Simulation summary

| crystal | symmetry | method | remark | formation energy referenced to the P4/nmm phases of Li2TiGeO5 and Li2TiSiO5 [meV atom⁻¹] |
|---|---|---|---|---|
| Li4Ti2SiGeO10 | P-4m2 | PBE+U | doubtful: the cell and its end members may not have kept one structure | 2.087 |